r²SCAN predicts that Ga₂Ni₆Tm₃ (space group Im-3m) has a mean Bader charge (Tm) of 1.34 e, a mean Bader charge (Ni) of -0.57 e and a mean Bader charge (Ga) of -0.29 e.
r²SCAN gives RbNiU2S4 (space group Cmcm) a net moment of 0.62 μB per atom.
r²SCAN predicts that BaPt5 (space group P6/mmm) has a mean Bader basin volume (Ba) of 22.2 Å³ and a mean Bader basin volume (Pt) of 18.8 Å³.
r²SCAN predicts that In2GaSn (space group P4/mmm) has a states at the Fermi level per eV per atom of its element (In 5s) of 0.14, a states at the Fermi level per eV per atom of its element (In 5p) of 0.27, a states at the Fermi level per eV per atom of its element (Ga 4s) of 0.11, a states at the Fermi level per eV per atom of its element (Ga 4p) of 0.31, a states at the Fermi level per eV per atom of its element (Sn 5s) of 0.079 and a states at the Fermi level per eV per atom of its element (Sn 5p) of 0.43.